DFT results

Q: What does r2SCAN+rVV10 give for the reaction O-H* + Ru(dmpd)2 → O-Ru(dmpd)* + Hdmpd (Ru(dmpd)2 = bis(2,4-dimethylpentadienyl)ruthenium) at a full inhibitor layer of (dimethylamino)trimethylsilane (bound by SiMe3(NMe2) + H* → SiC3H9* + C2H7N; 2.8 per nm²) on amorphous SiO2 with 4.1 OH per nm² (1.45 nm² cell) (remark: not checked against measurements; from a constrained structure, not a true saddle; one patch of a glass that a learned potential made; the slab has a lower form)?
A: The ETS − E(separated reactants) is 2.60 eV, the Ea from the adsorbed state is 3.19 eV and the transition-state destabilization by the inhibitor (positive if raised), inhibited minus uninhibited surface at their respective best sites is 2.49 eV.